LiBe₄BN₄ [#59]
functional: HSE06
calculated band gap Eg: 4.33 eV